Simulation summary

Compound; Symmetry; System; Theory; Remark; Work function φ [eV]; measured
(100)-oriented PtZrSi2 surface; Pmn2_1; film thickness 6.1 Å; PBEsol; -; 4.32; -
(10-10)-oriented Ta2HfC3 surface; P-3m1; film thickness 5.5 Å; PBE; -; 4.53; -
(110)-oriented CoRuTaTi surface; P4mm; film thickness 4.4 Å; PBE; -; 4.28; -
(11-20)-oriented PbCdSc4 surface; P-6m2; film thickness 5.0 Å; PBEsol; -; 3.58; -
(010)-oriented WP2 surface; Cmc2_1; film thickness 22.4 Å; rev-vdW-DF2; -; 5.09; -
beta-Sn; I41/amd; (110) surface, 8.2 Å film; PBEsol; -; 4.42; Sn (I41/amd): work function 4.43 eV (contact potential difference)
LaRhSi3; I4mm; (100) surface, 6.4 Å film; PBEsol; -; 3.97; -
(110)-oriented TiCo surface; Pm-3m; film thickness 12.5 Å; r²SCAN; doubtful; 4.17; -
PtPdSi2; Pmc21; (010) surface, 6.1 Å film; PBE; -; 4.92; -
Nb2GeSe; Imm2; (100) surface, 6.9 Å film; PBE; -; 4.35; -
(110)-oriented Al2NiRu surface; P4/mmm; film thickness 8.4 Å; PBEsol; -; 4.88; -
(100)-oriented MnP-type NiSi surface; Pnma; film thickness 7.7 Å; PBE; -; 4.80; NiSi (Pnma): work function 4.7 eV
(11-20)-oriented Mn2CaP2 surface; P-3m1; film thickness 7.5 Å; r²SCAN; doubtful; 3.55; -
(100)-oriented PdCoSi2 surface; P2_1; film thickness 9.3 Å; PBE; -; 4.60; -
(110)-oriented CuNiSe2S2 surface; P2/m; film thickness 5.8 Å; PBE; -; 5.06; -
(001)-oriented CuAg surface; P4/nmm; film thickness 21.5 Å; r²SCAN; -; 4.37; -
(11-20)-oriented W2TiCN2 surface; P-6m2; film thickness 4.3 Å; PBEsol; -; 4.23; -
WSSe; -; Sb on the S site in a sheet, 1 of 12 replaced; revPBE; doubtful; 4.76; -
TaGa2Al; I-4m2; (100) surface, 7.6 Å film; PBE; -; 4.21; -
(11-20)-oriented PtSrAs surface; P6_3/mmc; film thickness 10.7 Å; LDA; -; 3.98; -
(010)-oriented ordered Al0.5In0.25Ga0.25Te0.75Se0.25 surface; Immm; film thickness 5.8 Å; PBEsol; -; 4.11; -
Cu; -; thin (111)-oriented layer, ~8 Å thick; PBE; -; 4.87; -
(010)-oriented SnCu2Ag surface; P2_1/m; film thickness 9.0 Å; PBE; -; 4.48; -
(111)-oriented fcc Ru surface; -; film thickness 11.0 Å; LDA; -; 5.30; Ru (P63/mmc): work function 4.73 eV (contact potential difference)
Ca3Hg2; P4/mbm; (100) surface, 12.6 Å film; PBE; -; 2.99; -
In3Y; -; thin (111)-oriented layer, approx. thickness 11 Å, Pd instead of the outermost In; PBE; -; 3.33; -
CoSi2; -; thin (111)-oriented layer, approx. thickness 12 Å, V instead of the outermost Si; revPBE; -; 3.17; -
HfSeTe; P3m1; atomically thin sheet, 5L; PBE; doubtful; 4.92; -
(0001)-oriented hexagonal close-packed Ni surface; -; film thickness 4.1 Å; PBE; -; 5.04; Ni (fcc, Fm-3m): work function 5.15 eV
InSb; -; thin (100)-oriented layer, approx. thickness 12 Å, P instead of the outermost Sb; PBEsol; -; 4.47; -
(11-20)-oriented AlB2-type ZrB2 surface; P6/mmm; film thickness 6.3 Å; LDA; -; 4.17; "ZrB2 (P6/mmm): work function 3.67 eV (extrapolated to 0 K; increases linearly with temperature, thermionic emission)"
(10-10)-oriented CdI2-type PdTe2 surface; -; film thickness 14.2 Å; RPBE; -; 4.69; -